According to r2SCAN, the (100) InB4Sb5 surface (Imm2) (3.7 Å slab) has a mean nearest-neighbour (NN) spacing of 2.265 Å, a distance between the top and bottom atomic planes of the slab of 3.046 Å and a closest atom–atom distance of 2.194 Å.

According to r2SCAN, the (001) La3GeS2 surface (Immm) (18.8 Å slab) has a mean nearest-neighbour (NN) spacing of 2.966 Å, a distance between the top and bottom atomic planes of the slab of 16.83 Å and a closest atom–atom distance of 2.902 Å.

At the PBEsol level, the (001) Ir6CoGa5 surface (Immm) (19.1 Å slab) shows a mean nearest-neighbour (NN) spacing of 2.548 Å, a distance between the top and bottom atomic planes of the slab of 17.59 Å and a closest atom–atom distance of 2.484 Å.

At the PBEsol level, the (110) RuCo4Ni3 surface (Pmm2) (4.1 Å slab) shows a mean nearest-neighbour (NN) spacing of 2.380 Å, a distance between the top and bottom atomic planes of the slab of 1.973 Å and a closest atom–atom distance of 2.323 Å.

At the PBEsol level, the (110) Au5Zn2Ga2 surface (C2/m) (7.8 Å slab) shows a mean nearest-neighbour (NN) spacing of 2.609 Å, a distance between the top and bottom atomic planes of the slab of 5.571 Å and a closest atom–atom distance of 2.555 Å.

At the r2SCAN level, the (010) InGa3PSb3 surface (P1) (10.7 Å slab) shows a mean nearest-neighbour (NN) spacing of 2.526 Å, a distance between the top and bottom atomic planes of the slab of 9.580 Å and a closest atom–atom distance of 2.335 Å.

At the HSE06 level, the (100) surface of Rb2N3I (P4/mbm) (9.3 Å film) shows a mean nearest-neighbour (NN) spacing of 2.216 Å, a distance between the top and bottom atomic planes of the slab of 7.589 Å and a closest atom–atom distance of 1.161 Å.

According to HSE06, the (100) ZnP2 surface (Pna2_1) (4.6 Å slab) has a mean nearest-neighbour (NN) spacing of 2.224 Å, a distance between the top and bottom atomic planes of the slab of 2.752 Å and a closest atom–atom distance of 2.170 Å.

According to PBEsol, the (001) Mn5Fe2 surface (C2/c) (15.6 Å slab) (remark: doubtful) has a mean nearest-neighbour (NN) spacing of 2.364 Å, a distance between the top and bottom atomic planes of the slab of 15.08 Å and a closest atom–atom distance of 2.332 Å.

At the PBEsol level, the (11-20) Ba2N surface (R-3m) (9.9 Å slab) shows a mean nearest-neighbour (NN) spacing of 2.531 Å, a distance between the top and bottom atomic planes of the slab of 8.243 Å and a closest atom–atom distance of 2.465 Å.

According to PBEsol, a (110) surface slab of ScAuAg (around 7 angstroms thick, outermost silver swapped out for cadmium) has a mean nearest-neighbour (NN) spacing of 2.831 Å, a height difference Δz between the highest and lowest atoms of 5.354 Å and a nearest-neighbour distance from a substitution site to the rest of the slab of 2.865 Å.

At the r2SCAN level, the (001) Ag2Al surface (C2/c) (6.9 Å slab) shows a mean nearest-neighbour (NN) spacing of 2.798 Å, a distance between the top and bottom atomic planes of the slab of 4.890 Å and a closest atom–atom distance of 2.787 Å.

According to r2SCAN, the (10-10) Ba2SrAu6 surface (P6/mmm) (7.1 Å slab) has a mean nearest-neighbour (NN) spacing of 2.924 Å, a distance between the top and bottom atomic planes of the slab of 4.633 Å and a closest atom–atom distance of 2.696 Å.

According to r2SCAN, the (110) surface of Ti3InAl2 (P4/mmm) (8.1 Å film) has a mean nearest-neighbour (NN) spacing of 2.800 Å, a distance between the top and bottom atomic planes of the slab of 6.610 Å and a closest atom–atom distance of 2.739 Å.

At the HSE06 level, the (010) ordered NaCl0.8Br0.2 surface (C2/m) (8.0 Å slab) shows a mean nearest-neighbour (NN) spacing of 2.725 Å, a distance between the top and bottom atomic planes of the slab of 6.462 Å and a closest atom–atom distance of 2.696 Å.

According to PBEsol, the (010) BaMgSi surface (Pnma) (9.5 Å slab) has a mean nearest-neighbour (NN) spacing of 2.893 Å, a distance between the top and bottom atomic planes of the slab of 7.274 Å and a closest atom–atom distance of 2.693 Å.

At the PBEsol level, the (100) AlSb surface (P4_2/mnm) (7.5 Å slab) shows a mean nearest-neighbour (NN) spacing of 2.712 Å, a distance between the top and bottom atomic planes of the slab of 3.864 Å and a closest atom–atom distance of 2.712 Å.

At the r2SCAN level, the (100) SrMg4Ga2 surface (Cmmm) (9.0 Å slab) shows a mean nearest-neighbour (NN) spacing of 2.772 Å, a distance between the top and bottom atomic planes of the slab of 6.733 Å and a closest atom–atom distance of 2.469 Å.

According to r2SCAN, the (110) surface of TiVMoCo (P4mm) (6.4 Å film) has a mean nearest-neighbour (NN) spacing of 2.476 Å, a distance between the top and bottom atomic planes of the slab of 4.348 Å and a closest atom–atom distance of 2.351 Å.

According to PBEsol, the (110) surface of TaRuCoGa (F-43m) (8.5 Å film) has a mean nearest-neighbour (NN) spacing of 2.502 Å, a distance between the top and bottom atomic planes of the slab of 6.796 Å and a closest atom–atom distance of 2.438 Å.

At the HSE06+D3 level, a 2D sheet of TaTe4I (P-1) (thickness 1 layer) shows a mean nearest-neighbour (NN) spacing of 2.877 Å, a height difference Δz between the highest and lowest atoms of 4.481 Å, a unit-cell edge length a of 6.668 Å and a unit cell dimension b of 16.97 Å.

At the r2SCAN level, the (110) WAl surface (P4/nmm) (11.5 Å slab) shows a mean nearest-neighbour (NN) spacing of 2.640 Å, a distance between the top and bottom atomic planes of the slab of 9.383 Å and a closest atom–atom distance of 2.555 Å.

At the r2SCAN level, the (10-10) Sr6PtBi2 surface (P-62m) (22.9 Å slab) shows a mean nearest-neighbour (NN) spacing of 3.319 Å, a distance between the top and bottom atomic planes of the slab of 21.81 Å and a closest atom–atom distance of 3.135 Å.

At the r2SCAN level, the (001) MgYPd surface (Pnma) (12.8 Å slab) shows a mean nearest-neighbour (NN) spacing of 2.772 Å, a distance between the top and bottom atomic planes of the slab of 11.37 Å and a closest atom–atom distance of 2.671 Å.